DFT results

| formula | symmetry | system | functional | remark | net spin moment [μB per atom] |
|---|---|---|---|---|---|
| MnZnS2 (manganese zinc sulfide) | No. 164 | - | PBE | not the ground state | 1.25 |
| Cu3Mn intermetallic | No. 47 | ε_biax = +3% in the (001) plane | PBEsol | - | 0.00 |
| SrFe2ZrO6 | P4/mmm | at 16 GPa | LDA | - | 0.28 |
| BaCaVO4 (barium calcium vanadium oxide) | No. 107 | - | r2SCAN+rVV10 | - | 0.14 |